DFT results

We ran DFT (r2SCAN) on LiBeAsO4 [I-4, #82] and found that its electron DOS mass m_de is 0.59 m₀, its N_C (300 K) is 1.1e+19 cm⁻³, its energy separation between the two lowest conduction bands is 2.53 eV, its effective mass (holes) is 4.0 m₀, its density of states effective mass of holes is 13 m₀ and its effective DOS N_v (T = 300 K) is 1.1e+21 cm⁻³.
When GaO [Imm2, #44] is calculated with DFT (r2SCAN), the conduction-band effective mass is 0.27 m₀.
We ran DFT (r2SCAN) on La2Ni3AuGe4 [P-4m2, #115] and found that its mean imaginary part of the interband dielectric function from 800 to 2500 nm is 28.
When Ba2CePaP4 [P2/m] is calculated with r2SCAN+rVV10, the number of 5f electrons per protactinium atom in filled states is 1.5, the band center ε_5f − E_F of occupied Pa states is -1.57 eV, the number of 3p electrons per phosphorus atom in filled states is 4.1 and the band center ε_3p − E_F of occupied P states is -2.09 eV.